DFT results

Calculations on an O atom (bonded to 1 In, 1 Ga and 1 Zn; 2.92 Å from the defect) at interstitial H (charge -1; as H on metal; nearest metals In at 1.7 Å, Zn at 2.5 Å, Ga at 2.7 Å, Ga at 2.7 Å and Ga at 3.6 Å) in amorphous InGaZnO4 (cooled at 3 K/ps) with r2SCAN (remark: such values missed their lab check; a learned potential made the glass; usually not the lowest form at this charge; includes a lasting rearrangement of the glass) yield a ¹⁷O quadrupolar coupling constant C_Q of 5.62 MHz and a ηQ of 0.38.

Calculations on the reaction [C2H3O2]* + HfCp(OMe)3 → OMe* + [C2H3O2]Hf(C5H5)(OMe)2* (HfCp(OMe)3 = (cyclopentadienyl)trimethoxohafnium) at a full inhibitor layer of acetic acid (bound by AcOH → C2H3O2* + ½ H2; 7.6 per nm²), less one molecule per cell, on clean (0001) surface of ruthenium (1.57 nm² cell) with r²SCAN+rVV10 (remark: not checked against measurements; from a constrained structure, not a true saddle) yield an ETS relative to the separated reactants of 0.06 eV and a barrier height measured from the adsorbed state of 0.94 eV.

Calculations on a polar o-phase (Pca21) ZrO2 (001) film with 8 layers of metal ions and vacuum on both sides (polar axis c, bare, faces named by its polarization as cut) with r²SCAN+rVV10 (remark: not checked against measurements; the film left that phase as it relaxed, and what it became depends on the search) yield a distance between cation planes 7 and 8, counting from the positively polarised side of 2.730 Å.

Calculations on the band of the symmetric C-H stretch of CH2 bonded to two C (one mode per cell) at the reacting site after the step O-H* + Si(nPr)(OMe)3 → O-Si(nPr)(OMe)2* + MeOH on hydroxylated (101) face of α-cristobalite SiO2 with 4.9 OH nm⁻² present as single silanols (1.6 nm² cell) with r²SCAN+rVV10 (remark: not checked against measurements; the product may have lower forms) yield an infrared band strength per cell for out-of-plane polarisation of 1.5 km/mol.

With r²SCAN+rVV10, we obtain for monoclinic (P21/c) HfO2 (stress-free) a mean strain-clamped static permittivity, electronic plus ionic of 17.3, a lowest principal clamped static permittivity ε^S of 14.2, an ε2^S (static, ε1^S ≤ ε2^S ≤ ε3^S, principal values) of 18.0 and a largest eigenvalue of the static dielectric tensor at fixed strain of 19.7.

Calculations on the O_N-O_N complex in β-Si3N4 (space group P6_3/m, #176) (charge 0, on the N site with 3 Si at 1.73 to 1.74 Å, atom: Si with 1 O at 1.61 Å, 2 N at 1.73 to 1.74 Å and 1 Si at 2.27 Å, 1.6 Å from the defect) with PBEsol ΔSCF on r²SCAN geometries (remark: such values missed their lab check; the frozen core may make Si's shifts 10 to 20% too large) yield a Si 2p BE shift vs. pristine crystal of -0.60 eV.

Calculations on Si_B in h-BN with r²SCAN+rVV10 with HSE06 band edges (remark: this method missed its lab check) yield a highest stable charge q of 1 e and a lowest stable charge state of -1 e.

With rev-vdW-DF2, we obtain for the reaction PH* → H* + P* on Si-terminated PtSi(011) (axes b < a < c) (remark: not checked against measurements) a reaction energy at infinite separation of the adsorbed species of -0.27 eV.